| formula | system | theory | net charge of the adsorbed species by Bader partitioning [e] | ΔWF on adsorption [eV] |
|---|---|---|---|---|
| EtSH adsorbed on Cu(100), with half a layer of Cl in fourfold hollows (c(2×2)) | coverage 0.99 per nm², intact | r2SCAN+rVV10 | 0.03 | -0.34 |